According to DFT-HSE06, LiRhGeO4 (Imma) has a theoretical energy gap of 3.68 eV.

At the DFT-r2SCAN level, rock salt dysprosium monoantimonide shows a room-temperature resistivity of 22.0 μΩ-cm.

According to HSE06+D3, AlSe (P63/mmc) has a theoretical Eg (direct) of 3.05 eV, a theoretical energy gap including spin-orbit interaction of 1.60 eV, a theoretical density of 3.69 g/cm³ and an energy relative to competing phases of 40 meV per atom.

According to DFT-HSE06, rhombohedral VAl3O7 (R3m, #160) has a theoretical energy gap of 4.91 eV.

According to DFT-r2SCAN, hexagonal vanadium dioxide fluoride (VO2F) (P63/m, #176) has an ε_elec from r2SCAN of 3.23.

At the r2SCAN+rVV10 level, the (110) surface of MgHgCd2S4 (I-42m) shows a surface energy of 0.58 J/m^2.

According to r2SCAN+rVV10, tetragonal SnHgK2Te4 (I-42m, #121) has a formation energy of -0.69 eV per atom.

According to DFT-r2SCAN, a (0 0 1) slab of tetragonal Ga4Hg2GeSiP8 (P-42m, #111) (remark: may be polar) has a surface energy of 0.90 J/m^2.

According to DFT-r2SCAN, triclinic Bi3La19Sr5S29 (P1, #1) has an energy relative to competing phases of 40 meV per atom.

At the AMSET without the carriers' screening of phonons (r2SCAN's bands fitted to HSE06's, with spin-orbit coupling) level, cubic Ga12ZnK4P10 (I-43m, #217) (temperature: 900, bands: hse06, carriers: electrons, doping: 19) shows a μe (AMSET, 900 K) of 41 cm² V⁻¹ s⁻¹, an AMSET electron mobility along the second-best axis at 900 K of 41 cm² V⁻¹ s⁻¹, a polar optical phonon (POP) fraction of intrinsic electron scattering at 900 K of 97 %, a Fröhlich scattering rate for electrons in the pristine material at 900 K of 89.9 per ps, an electron mobility at n = 10¹⁹ cm⁻³ and 900 K (AMSET) of 36 cm² V⁻¹ s⁻¹ and an electron conductivity σn at 900 K (10¹⁹ electrons/cm³, AMSET) of 58 S/cm.

According to DFT-r2SCAN, hexagonal Al3Hf3C5 (P63/mmc, #194) has a current spin polarization (I_maj − I_min)/(I_maj + I_min) of 0.00 %, a smallest principal value of the plasma frequency tensor of 0.56 eV, a highest Drude plasma frequency along any direction of 4.43 eV, a resistivity–MFP product of 33.0 10⁻¹⁶ Ω m², a ρλ along the best axis of 22.2 10⁻¹⁶ Ω m² and a r.m.s. velocity on the Fermi surface of 8.85 10⁵ m/s.

At the DFT-r2SCAN level, a (1 1 0) slab of cubic AgRhSm2 (Fm-3m, #225) shows a work function Φ of 3.08 eV.